amorphous ternary oxide containing indium and gallium in a mole ratio of 2 to 1, O atom (bonded to 3 In; 3.27 Å from the defect) at an O vacancy (charge 0; the missing O was bonded to 1 In and 2 Ga; nearest metals Ga at 1.7 Å, Ga at 2.0 Å, In at 2.4 Å, In at 2.9 Å and Ga at 3.7 Å) | r2SCAN (remark: not checked against measurements; a learned potential made the glass; it may ionize in a larger cell; with the core hole its sign may differ) | initial-state O 1s core-level shift (CLS) from the mean O binding energy in the defect-free film: -0.55 eV | O 1s binding energy shift without final-state effects, relative to the same atom in the absence of the defect: 0.03 eV
SiC (No. 216), B_i at the C-terminated core of the Lomer dislocation, Burgers vector 1/2⟨110⟩, line along ⟨110⟩, glide plane (001), core structure: 5/7 ring, one defect per 12.3 Å of line | HSE06 on r2SCAN geometries (remark: the same calculation in r2SCAN missed its lab check in Si; the crystal between the cell's cores is strongly sheared) | segregation energy to the dislocation with EF at VBM + 0.34 eV, sign chosen so that positive means attraction: 1.46 eV | segregation energy to the dislocation with EF at VBM + 2.18 eV, sign chosen so that positive means attraction: 3.75 eV
clean Si(100)-p(2×2) with buckled dimers, one impact of a neutral 50 eV Kr atom, perpendicular impact on a slab at 0 K, lateral offsets of 1.79 Å from an uppermost Si and 0.84 Å from Si lying 1.4 Å below the top, depth positive below the highest host atom | r2SCAN molecular dynamics (remark: one trajectory, not a mean) | projectile kinetic energy at 38.1 fs: 30.69 eV | projectile kinetic energy at 39.6 fs: 28.63 eV | projectile kinetic energy at 116.7 fs: 1.61 eV | projectile kinetic energy at 314.7 fs: 1.48 eV | projectile kinetic energy at 524.7 fs: 1.28 eV | projectile kinetic energy at 704.7 fs: 1.42 eV
Ti2N (No. 136), (1 0 0) face, anti-rutile-type structure, 19.7 Å slab, with a stepped cut in a cell of 3.02 × 9.87 Å, on one of the slab's two faces, for the Ti atom 0.62 Å below the outermost atom | r2SCAN (remark: r2SCAN probably overstates the clean faces' magnetism) | Bader effective charge Q: 0.74 e | closest Ti-N contact: 2.031 Å | atomic moment μat: 0.44 μB
the first intermediate in the aqueous cleavage of the Si-Si bond of SiH(SiH3)(OH)-SiH3 (a cluster model of silicon) by HF with H3O⁺, 3 further explicit waters, etchant at 1 mol/L, its parts already together, associative path; at this point: adduct | B3LYP-D4/C-PCM | distance between the central Si and the leaving Si: 2.349 Å | Si-F bond length (entering group): 1.896 Å | angle θ between the newly formed bond and the bond to the leaving group (LG): 91 °
α-Al2O3 (R-3c), Ir on Al's site, charge -3, spin 1/2, about C1 symmetry, nucleus: O with 4 Al at 1.84 to 2.02 Å, 2.76 Å from the atom with the most spin | PBEsol on HSE06 geometries (remark: this charge is never the stable one) | ¹⁷O isotropic hyperfine coupling constant: -76.6 MHz | ¹⁷O anisotropic hfi parameter (A∥ − a)/2: -9.54 MHz | ¹⁷O NQCC: 2.11 MHz | spin-up minus spin-down electron count in the atom's Voronoi cell: 0.083 electrons
Ta (No. 136), Mn diffusing interstitially | r2SCAN | QB(Mn, TS) from Bader charge analysis: -1.05 e | Mn magnetic moment at the saddle point: 0 μB | relaxation volume ΔV_rel at the transition state: 15.2 Å^3 | shortest Mn-Ta interatomic distance at the saddle point: 2.15 Å
amorphous ternary oxide containing indium and zinc in a mole ratio of 1 to 3, Zn atom (bonded to 5 O and 1 H; to 5 O without the defect; 1.77 Å from the defect) at interstitial H (charge -1; as H on metal; nearest metals Zn at 1.7 Å, Zn at 1.8 Å, Zn at 2.4 Å, Zn at 3.0 Å and Zn at 3.3 Å) | LAK on r2SCAN geometries (remark: such values missed their lab check; a learned potential made the glass; it may ionize in a larger cell; usually not the lowest form at this charge) | ⁶⁷Zn quadrupole coupling constant (C_Q): 11.1 MHz
HfO2(001) (monoclinic, hydroxylated, bridging OH at 7.6 nm⁻²), surface O atom (bonded to 2 Hf, and to Hf of the adsorbate; 0.3 Å below the adsorbate-free surface's top heavy atom) beside intact adsorbed HfCl4, adsorption density 0.95 nm⁻² | PBEsol ΔSCF on r2SCAN+rVV10 geometries (remark: its lab check passed, but had no case like this; partly dissociated, with a bond stretched by over 18%) | EB(O 1s) (adsorbate-free surface E_vac = 0, calibrated to one experimental line): 535.38 eV | ΔBE(O 1s) vs. the substrate peak: -0.02 eV
the gas-phase dissociative ionization e⁻ + ZrCl3(OAc) → ZrCl3⁺ + OAc + 2 e⁻ | CCSD(T)//ωB97X-D3(BJ) (remark: not checked against measurements) | thermochemical reaction threshold ΔE(0 K): 13.32 eV
V_O–F complex near the m-HfO2(001)/a-SiO2 interface, within non-crystalline SiO2, 0.6 Å from interface no. 1 | HSE06 (remark: one site in one model; shallow levels aren't counted; includes a wider rearrangement of the stack; its depth differs with its charge) | lowest-formation-energy charge state at the VBM of monoclinic HfO2: 1 e | lowest-energy charge state with EF at the CBM of monoclinic HfO2: -1 e
O vacancy near the interface of SiO2 on polar 4H-SiC surfaces, 3.5 Å into the amorphous SiO2 from interface 1, the Si face, (0001), of 4H-SiC against SiO2, total charge 0, reaction: Si-Si + NH3 → Si-NH2 + H-Si | HISS (remark: one path at one site in one model; the bonds that change differ from those named; not checked against measurements) | reaction energy (negative = exothermic): -0.59 eV